DFT results

PBEsol predicts that Ru substituting for Nb (Ru_{Nb}) in NbMnO₄ (space group #65) (sublattice concentration 1/6) (remark: doubtful) has a net spin moment of the cell of 0.059 μB and a largest spin moment on one atom of 2.801 μB.

PBE predicts that a sheet of SnC has an electron affinity of 3.4 eV.